Computed values

In the lab, Si0.5Ge0.5 (alloy, amorphous) shows an optical gap of 1.43 eV (film, hydrogenated a-Si,Ge:H, about 50 at.% Ge, magnetron sputtered, Tauc plot).
Task: estimate the HSE06 result for a (110) slab of zinc-blende Si0.5Ge0.5 (slab thickness 6.0 Å, H-passivated).
Answer: theoretical band gap 2.23 eV

Q: What does GGA-PBEsol give for the (111) surface of CoCu3 (Pm-3m) (6.1 Å film)?
A: The theoretical band gap is 0.00 eV.